magnesium platinum scandium oxide MgPtSc2O6 in R-3, no. 148
functional: DFT-r2SCAN
electron mass (in the ab plane): 8.1 m_e
electron mass (along c): 1.5 m_e

NiRu2Ir3 intermetallic in C2/m, no. 12
functional: DFT-r2SCAN
theoretical band gap: 0.00 eV

ZnAgPS4 in I-4, no. 82
functional: DFT-r2SCAN
band centre from the valence band top (filled shells, S 3p): -2.95 eV

lutetium yttrium oxide Lu3Y13O24 in C2, no. 5
functional: DFT-r2SCAN
electron density of states mass: 0.54 m_e
effective density of conduction states at 300 K: 1e+19 per cm³
distance to the next conduction band: 0.51 eV
hole mass: 4.8 m_e
hole density of states mass: 6.4 m_e
effective density of valence states at 300 K: 4.1e+20 per cm³

marcasite LiO2
functional: r2SCAN shifted to the HSE06 gap
refractive index at long wavelengths: 1.82
electronic permittivity: 3.32
refractive index at 589 nm: 2.01
birefringence at long wavelengths: 0.261
birefringence at 589 nm: 0.365
onset of direct absorption at 1 per μm: 2.47 eV

YSc2Sn in P4/mmm
functional: DFT-r2SCAN
interband ε2 (3 eV): 8.8
interband ε2 (5 eV): 12

calcium iron tantalum oxide CaFeTaO5 in C2/c, no. 15
functional: r2SCAN+U
distance to the next valence band of its spin: 0.01 eV

Ti6Sr2O11N2 in Cm, no. 8
functional: r2SCAN shifted to the HSE06 gap
onset of direct absorption at 1 per μm: 3.64 eV
theoretical onset above band gap: 0.02 eV
onset of direct absorption at 10 per μm: 3.88 eV
direct absorption at 589 nm: 0.00 per μm
efficiency of an ideal solar cell 0.5 μm thick by direct absorption: 0.6 %

LaPtZn2Al intermetallic in Imm2, no. 44
functional: DFT-r2SCAN
volume: 19.6 Å³ per atom

gadolinium nickel oxide Gd2NiO4 in I4/mmm, no. 139
functional: DFT-HSE06
theoretical least direct gap: 3.48 eV

zirconium sulfide Zr2S in Pnma, no. 62
functional: DFT-r2SCAN
plasma frequency: 2.09 eV
rms Fermi velocity: 2.31 ×10⁵ m/s
resistivity times mean free path: 27.9 ×10⁻¹⁶ Ω m²
lowest plasma frequency: 1.68 eV
highest plasma frequency: 2.47 eV
resistivity times mean free path along best axis: 20.9 ×10⁻¹⁶ Ω m²

BaSrPdGa intermetallic in R3m, no. 160
functional: r2SCAN+rVV10
net moment: 0.04 μB per atom

SrMg2Au intermetallic in Cmcm, no. 63
functional: DFT-r2SCAN
electrons per atom (filled shells, Au 5d): 9.8
band centre from the Fermi level (filled shells, Au 5d): -4.98 eV

silver gallium sulfide Ag2GaS3 in Imm2, no. 44
functional: DFT-r2SCAN
wavelength (dip in reflectance): 700 nm
reflectance (dip in reflectance): 9 %

Y4CoRh in C2/c
functional: DFT-r2SCAN
shear modulus: 16.8 GPa
Young's modulus: 45.8 GPa
Poisson ratio: 0.37
density: 5.75 g/cm³
hydrostatic bulk modulus: 56.4 GPa
universal anisotropy index: 4.5

potassium ytterbium copper chloride K2YbCuCl6 in Fm-3m, no. 225
functional: r2SCAN+rVV10
electrons per atom (filled shells, K 3p): 6.0
band centre from the Fermi level (filled shells, K 3p): -13.75 eV
electrons per atom (filled shells, Yb 5d): 1.9
electrons per atom (filled shells, Yb 4f): 13.4
band centre from the Fermi level (filled shells, Yb 4f): -1.31 eV
electrons per atom (filled shells, Cu 3d): 9.7

A15 CoV3
functional: DFT-r2SCAN
reflectance (450 nm): 64 %
reflectance (550 nm): 73 %
reflectance (633 nm): 70 %
reflectance (650 nm): 70 %

francium rhenium chloride Fr2ReCl6 in Fm-3m, no. 225
functional: r2SCAN+rVV10
mean field temperature: 12 K
Curie Weiss temperature: -35 K
magnon bandwidth: 4.1 meV
fastest magnon speed: 3.2 km/s

Ag6TeO6 in R-3, no. 148
functional: DFT-r2SCAN
electron mass (in the ab plane): 0.52 m_e
electron mass (along c): 0.74 m_e

Pd2In in C2/m
functional: DFT-r2SCAN
mean Bader basin volume (Pd): 17.1 Å³
mean Bader basin volume (In): 15.3 Å³

LaNi2Au3 intermetallic in Imm2, no. 44
functional: DFT-r2SCAN
width of hyperbolic range: 0.00 eV
mean interband ε2 from 800 to 2500 nm: 47

MgNiPdGa in F-43m
functional: DFT-r2SCAN
reflectance (450 nm): 47 %
reflectance (550 nm): 47 %
reflectance (633 nm): 50 %
reflectance (650 nm): 53 %

MnSiN2 in Pna21
functional: DFT-r2SCAN
electrons per atom (filled shells, Mn 3d): 5.3
band centre from the valence band top (filled shells, Mn 3d): -2.46 eV
electrons per atom (filled shells, Si 3p): 1.1
band centre from the valence band top (filled shells, Si 3p): -6.06 eV
electrons per atom (filled shells, N 2p): 4.6
band centre from the valence band top (filled shells, N 2p): -4.52 eV

Ca3Rh2Cu intermetallic in P4/mmm, no. 123
functional: DFT-r2SCAN
energy of formation: -0.21 eV per atom